Computed values

Compound	System	Theory	Remark	Energy of the parent bulk crystal relative to the bulk monoclinic (P21/c) phase [meV per cation]
unsupported (001) nanosheet comprising 5 cationic layers of orthorhombic Pca21-HfO2	polar axis c, bare, faces named by its polarization as cut	HSE06 on r2SCAN+rVV10 geometries	not checked against measurements	72.4
a free-standing (111) film of 4 cation layers cut from cubic P-43m ZrO2	bare, held to its symmetry	HSE06 on r2SCAN+rVV10 geometries	not checked against measurements	124.0
vacuum-separated Hf0.5Zr0.5O2 (110) slab containing 4 cation planes and constructed from the tetragonal structure (space group P42/nmc)	indexed on a 3.6 × 3.6 × 5.2 Å cell, Hf and Zr in alternate planes, with 2 × (O replaced by 2 F) on each face per 26 Å² cell	r2SCAN on r2SCAN+rVV10 geometries	not checked against measurements	114.1